DFT results

amorphous gallium-zinc oxide (1:1 Ga:Zn), O atom (bonded to 2 Ga and 1 Zn at 1.81 to 2.09 Å), defect-free quenched configuration #4 / LAK on r2SCAN geometries (remark: such values missed their lab check; a learned potential made the glass; the sign means little, as η is near 1) / ¹⁷O C_Q: -4.12 MHz
amorphous InGaZnO_x (In/Ga/Zn molar ratio 5/1/6), O atom (bonded to 2 In, 1 Ga and 1 Zn; 3.37 Å from the defect) at an O vacancy with one H 2.6 Å away (charge -1; as H on metal; the missing O was bonded to 2 In and 2 Zn; the metals nearest to the vacant site are In at 1.6 Å, In at 1.9 Å, Zn at 2.6 Å, Zn at 2.7 Å and Zn at 2.9 Å) / r2SCAN (remark: such values missed their lab check; a learned potential made the glass; it may ionize in a larger cell; metals trap two of the electrons, and in HSE06 such forms are almost never as stable as charge +1) / ¹⁷O C_Q: 3.53 MHz / quadrupolar asymmetry: 0.34
amorphous gallium-zinc oxide (5:1 Ga:Zn), O atom (bonded to 2 Ga and 1 Zn at 1.82 to 1.98 Å), defect-free quenched configuration #3 / LAK on r2SCAN geometries (remark: such values missed their lab check; a learned potential made the glass) / ¹⁷O C_Q: 5.59 MHz
amorphous InGaZnO_x (In/Ga/Zn molar ratio 5/1/3), O atom (neighbours Zn at 2.01 Å (which has 4 O), In at 2.09 Å (5 O), Zn at 2.15 Å (5 O), In at 2.15 Å (5 O); 2.88 Å from the defect) at interstitial H (charge -1; as H on metal; nearest metals In at 1.8 Å, In at 1.9 Å, Zn at 2.8 Å, Ga at 2.9 Å and Zn at 3.2 Å) / HSE06 on r2SCAN geometries (remark: such values missed their lab check; a learned potential made the glass; usually not the lowest form at this charge) / ¹⁷O C_Q: -2.39 MHz / quadrupolar asymmetry: 0.64
amorphous In-Ga-Zn oxide (In:Ga:Zn = 1:4:1), O atom (bonded to 2 Ga and 2 Zn; to 3 Ga and 1 Zn without the defect; 2.79 Å from the defect) at interstitial H (charge -1; as a hydroxyl; nearest metals Zn at 2.4 Å, Ga at 2.5 Å, In at 2.6 Å, Zn at 2.7 Å and Zn at 2.7 Å) / r2SCAN (remark: such values missed their lab check; a learned potential made the glass; it may ionize in a larger cell; metals trap two of the electrons, and in HSE06 such forms are almost never as stable as charge +1) / ¹⁷O C_Q: -4.34 MHz / quadrupolar asymmetry: 0.86
amorphous In-Ga oxide (In:Ga = 1:1), O atom (bonded to 2 In and 1 Ga; 2.77 Å from the defect) at an O vacancy (charge 0; the missing O was bonded to 2 In and 2 Ga; nearest metals Ga at 1.3 Å, In at 1.9 Å, In at 2.2 Å, Ga at 2.6 Å and Ga at 3.6 Å) / r2SCAN (remark: such values missed their lab check; a learned potential made the glass) / ¹⁷O C_Q: 4.14 MHz / quadrupolar asymmetry: 0.28
amorphous InGaZnO_x (In/Ga/Zn molar ratio 3/1/1), O atom (bonded to 3 In and 1 Ga; 2.49 Å from the defect) at an O vacancy holding two H (charge 0; as two H on metals; the missing O was bonded to 3 In and 1 Zn; nearest metals In at 2.1 Å, In at 2.1 Å, Zn at 2.3 Å, In at 2.5 Å and Zn at 2.9 Å) / r2SCAN (remark: such values missed their lab check; a learned potential made the glass) / ¹⁷O C_Q: 1.86 MHz / quadrupolar asymmetry: 0.72
amorphous indium-gallium oxide (1:2 In:Ga), O atom (bonded to 2 In and 2 Ga at 1.86 to 2.47 Å), defect-free quenched configuration #5 / r2SCAN with semicore states (remark: such values missed their lab check; a learned potential made the glass) / ¹⁷O C_Q: 3.59 MHz
amorphous Ga2O3, O atom (bonded to 3 Ga at 1.83 to 1.91 Å) (the 3rd highest in coupling of 5 such), defect-free, quenched sample 5 / r2SCAN with semicore states (remark: such values missed their lab check; a learned potential made the glass) / ¹⁷O C_Q: 6.04 MHz
amorphous InGaZnO_x (In/Ga/Zn molar ratio 10/1/1), O atom (bonded to 3 In and 1 Zn at 2.06 to 2.19 Å), defect-free quenched configuration #5 / LAK on r2SCAN geometries (remark: such values missed their lab check; a learned potential made the glass; the sign means little, as η is near 1) / ¹⁷O C_Q: -2.37 MHz
amorphous In-Zn oxide (In:Zn = 1:2), O atom (bonded to 2 In and 2 Zn at 1.90 to 2.27 Å), defect-free, quenched sample 7 / r2SCAN with semicore states (remark: such values missed their lab check; a learned potential made the glass) / ¹⁷O C_Q: 1.46 MHz
amorphous gallium-zinc oxide (1:5 Ga:Zn), O atom (bonded to 1 Ga and 3 Zn; 2.95 Å from the defect) at an O vacancy (charge +2; the missing O was bonded to 1 Ga and 3 Zn; nearest metals Zn at 2.3 Å, Zn at 2.4 Å, Zn at 2.5 Å, Ga at 3.1 Å and Zn at 3.4 Å) / r2SCAN (remark: such values missed their lab check; a learned potential made the glass; includes a lasting rearrangement of the glass) / ¹⁷O C_Q: 4.34 MHz / quadrupolar asymmetry: 0.73
amorphous gallium-zinc oxide (2:1 Ga:Zn), O atom (bonded to 2 Ga and 1 Zn; 3.13 Å from the defect) (the lower in coupling of 2 such) at an O vacancy holding two H (charge +2; as one H on metal and a hydroxyl; the missing O was bonded to 2 Ga and 2 Zn; nearest metals Ga at 1.9 Å, Zn at 1.9 Å, Ga at 2.4 Å, Zn at 2.5 Å and Zn at 3.3 Å) / r2SCAN (remark: such values missed their lab check; a learned potential made the glass) / ¹⁷O C_Q: 4.66 MHz / quadrupolar asymmetry: 0.67
amorphous InGaZnO_x (In/Ga/Zn molar ratio 3/2/1), O atom (bonded to 1 In, 1 Ga and 1 Zn; 2.70 Å from the defect) at an O vacancy holding one H (charge +1; as H on metal; the missing O was bonded to 1 In, 2 Ga and 1 Zn; nearest metals Ga at 1.8 Å, In at 2.0 Å, Ga at 2.6 Å, Zn at 3.1 Å and Ga at 3.2 Å) / r2SCAN (remark: such values missed their lab check; a learned potential made the glass) / ¹⁷O C_Q: 5.68 MHz / quadrupolar asymmetry: 0.64
amorphous indium-zinc oxide (2:1 In:Zn), O atom (bonded to 4 In; to 3 In and 1 Zn without the defect; 2.08 Å from the defect) at an O vacancy holding one H (charge +1; as H on metal; the missing O was bonded to 3 In; nearest metals In at 2.1 Å, In at 2.2 Å, In at 2.5 Å, Zn at 3.1 Å and Zn at 3.1 Å) / HSE06 on r2SCAN geometries (remark: such values missed their lab check; a learned potential made the glass) / ¹⁷O C_Q: 3.51 MHz
amorphous InGaZnO_x (In/Ga/Zn molar ratio 2/1/2), O atom (bonded to 2 Ga and 1 Zn; to 2 Ga and 2 Zn without the defect; 3.34 Å from the defect) at an O vacancy with one H 2.2 Å away (charge -1; as H on metal; the missing O was bonded to 1 In and 3 Zn; the metals nearest to the vacant site are Zn at 1.5 Å, In at 1.9 Å, Zn at 2.4 Å, Zn at 2.5 Å and Zn at 3.7 Å) / HSE06 on r2SCAN geometries (remark: such values missed their lab check; a learned potential made the glass; metals trap two of the electrons, and in HSE06 such forms are almost never as stable as charge +1; the sign means little, as η is near 1) / ¹⁷O C_Q: -3.78 MHz
amorphous InGaZnO_x (In/Ga/Zn molar ratio 1/2/1), O atom (bonded to 2 Ga and 1 Zn; 3.42 Å from the defect) at interstitial H (charge +1; as a hydroxyl; nearest metals Ga at 2.4 Å, Zn at 2.6 Å, Ga at 2.7 Å, Ga at 3.3 Å and In at 3.4 Å) / LAK on r2SCAN geometries (remark: such values missed their lab check; a learned potential made the glass) / ¹⁷O C_Q: 4.41 MHz
amorphous InGaZnO_x (In/Ga/Zn molar ratio 2/1/3), O atom (bonded to 2 In and 2 Zn; 3.36 Å from the defect) at an O vacancy (charge +2; the missing O was bonded to 3 In and 1 Zn; nearest metals In at 2.2 Å, Zn at 2.4 Å, In at 2.4 Å, In at 2.5 Å and Zn at 2.8 Å) / HSE06 on r2SCAN geometries (remark: such values missed their lab check; a learned potential made the glass) / ¹⁷O C_Q: -2.14 MHz
amorphous InGaZnO_x (In/Ga/Zn molar ratio 2/3/1), O atom (bonded to 2 In and 1 Ga; 3.38 Å from the defect) at interstitial H (charge +1; as a hydroxyl; nearest metals Ga at 2.5 Å, In at 2.6 Å, In at 2.8 Å, In at 2.8 Å and In at 3.1 Å) / LAK on r2SCAN geometries (remark: such values missed their lab check; a learned potential made the glass) / ¹⁷O C_Q: 4.85 MHz
amorphous In2O3 (a-In2O3), O atom (bonded to 4 In; 3.68 Å from the defect) at interstitial H (charge -1; as a hydroxyl; nearest metals In at 2.6 Å, In at 2.7 Å, In at 2.7 Å, In at 2.7 Å and In at 2.9 Å) / HSE06 on r2SCAN geometries (remark: such values missed their lab check; a learned potential made the glass; it may ionize in a larger cell; metals trap two of the electrons, and in HSE06 such forms are almost never as stable as charge +1; the sign means little, as η is near 1) / ¹⁷O C_Q: -2.52 MHz
amorphous InGaZnO_x (In/Ga/Zn molar ratio 4/1/1), O atom (of a hydroxyl; neighbours In at 2.28 Å (which has 6 O), In at 2.41 Å (6 O), In at 2.48 Å (6 O); H at 0.965 Å; 0.97 Å from the defect) at interstitial H (charge +1; as a hydroxyl; nearest metals In at 2.7 Å, Zn at 2.7 Å, Zn at 2.8 Å, In at 2.8 Å and In at 2.9 Å) / LAK on r2SCAN geometries (remark: such values missed their lab check; a learned potential made the glass) / ¹⁷O C_Q: -7.06 MHz / quadrupolar asymmetry: 0.43
amorphous In-Ga oxide (In:Ga = 1:5), O atom (bonded to 1 In and 2 Ga at 1.81 to 2.57 Å), defect-free, quenched sample 3 / r2SCAN with semicore states (remark: such values missed their lab check; a learned potential made the glass; the sign means little, as η is near 1) / ¹⁷O C_Q: 4.80 MHz
amorphous indium-gallium oxide (2:1 In:Ga), O atom (bonded to 4 In; to 3 In without the defect; 2.41 Å from the defect) at an O vacancy holding one H (charge -1; as H on metal; the missing O was bonded to 2 In and 1 Ga; nearest metals In at 1.6 Å, Ga at 1.8 Å, In at 2.2 Å, In at 3.5 Å and In at 3.5 Å) / HSE06 on r2SCAN geometries (remark: such values missed their lab check; a learned potential made the glass; it may ionize in a larger cell; metals trap two of the electrons, and in HSE06 such forms are almost never as stable as charge +1) / ¹⁷O C_Q: -2.06 MHz
amorphous InGaZnO4 of low density (5.53 g/cm³), O atom (neighbours Ga at 1.81 Å (which has 4 O), Ga at 1.83 Å (4 O), In at 2.26 Å (3 O); 2.77 Å from the defect) at an O vacancy with one H 2.5 Å away (charge -1; as H on metal; the missing O was bonded to 4 In; the metals nearest to the vacant site are In at 1.9 Å, In at 2.0 Å, In at 2.5 Å, In at 2.7 Å and Ga at 3.6 Å) / r2SCAN (remark: such values missed their lab check; a learned potential made the glass; metals trap two of the electrons, and in HSE06 such forms are almost never as stable as charge +1; includes a lasting rearrangement of the glass) / ¹⁷O C_Q: 5.73 MHz / quadrupolar asymmetry: 0.42
amorphous InGaZnO_x (In/Ga/Zn molar ratio 1/1/2), O atom (bonded to 2 In, 1 Ga and 1 Zn; 2.84 Å from the defect) at an O vacancy holding one H (charge +1; as H on metal; the missing O was bonded to 1 Ga and 3 Zn; nearest metals Zn at 1.8 Å, Zn at 1.8 Å, Zn at 2.2 Å, Ga at 2.7 Å and Zn at 3.3 Å) / r2SCAN (remark: such values missed their lab check; a learned potential made the glass) / ¹⁷O C_Q: -3.34 MHz / quadrupolar asymmetry: 0.49
amorphous In-Ga oxide (In:Ga = 3:1), O atom (bonded to 2 In and 1 Ga; to 1 In and 2 Ga without the defect; 2.75 Å from the defect) at an O vacancy holding one H (charge -1; as H on metal; the missing O was bonded to 2 In and 2 Ga; nearest metals Ga at 1.8 Å, In at 2.3 Å, In at 2.6 Å, Ga at 3.4 Å and Ga at 3.5 Å) / HSE06 on r2SCAN geometries (remark: such values missed their lab check; a learned potential made the glass; the structure isn't a minimum in HSE06; it may ionize in a larger cell; metals trap two of the electrons, and in HSE06 such forms are almost never as stable as charge +1; includes a lasting rearrangement of the glass) / ¹⁷O C_Q: 5.83 MHz
amorphous InGaZnO_x (In/Ga/Zn molar ratio 1/1/4), O atom (bonded to 1 In and 2 Zn at 1.84 to 2.13 Å), defect-free quenched configuration #5 / LAK on r2SCAN geometries (remark: such values missed their lab check; a learned potential made the glass) / ¹⁷O C_Q: 4.81 MHz
amorphous InGaZnO_x (In/Ga/Zn molar ratio 4/2/3), O atom (bonded to 3 In; 3.11 Å from the defect) at an O vacancy with one H 2.7 Å away (charge -1; as H on metal; the missing O was bonded to 1 In, 1 Ga and 1 Zn; the metals nearest to the vacant site are Zn at 1.8 Å, In at 1.8 Å, In at 2.8 Å, In at 2.9 Å and Ga at 3.1 Å) / LAK on r2SCAN geometries (remark: such values missed their lab check; a learned potential made the glass; metals trap two of the electrons, and in HSE06 such forms are almost never as stable as charge +1) / ¹⁷O C_Q: 3.21 MHz
amorphous indium-zinc oxide (1:3 In:Zn), O atom (bonded to 2 In and 2 Zn; 3.88 Å from the defect) at interstitial H (charge +1; as a hydroxyl; nearest metals Zn at 2.2 Å, Zn at 2.3 Å, Zn at 2.5 Å, Zn at 2.7 Å and Zn at 2.7 Å) / HSE06 on r2SCAN geometries (remark: such values missed their lab check; a learned potential made the glass) / ¹⁷O C_Q: -3.44 MHz
amorphous InGaZnO_x (In/Ga/Zn molar ratio 1/3/2), O atom (bonded to 1 Ga and 2 Zn; 3.39 Å from the defect) at an O vacancy (charge 0; the missing O was bonded to 3 Ga; nearest metals Ga at 1.6 Å, Ga at 2.5 Å, Zn at 2.6 Å, Ga at 2.6 Å and Ga at 3.3 Å) / r2SCAN (remark: such values missed their lab check; a learned potential made the glass) / ¹⁷O C_Q: 5.50 MHz / quadrupolar asymmetry: 0.44
amorphous InGaZnO_x (In/Ga/Zn molar ratio 1/3/6), O atom (bonded to 3 Zn; 3.21 Å from the defect) at an O vacancy holding two H (charge 0; as two H on metals; the missing O was bonded to 2 Ga and 1 Zn; nearest metals Ga at 1.8 Å, Ga at 1.9 Å, Zn at 2.5 Å, Ga at 2.6 Å and Zn at 3.2 Å) / HSE06 on r2SCAN geometries (remark: such values missed their lab check; a learned potential made the glass) / ¹⁷O C_Q: 4.22 MHz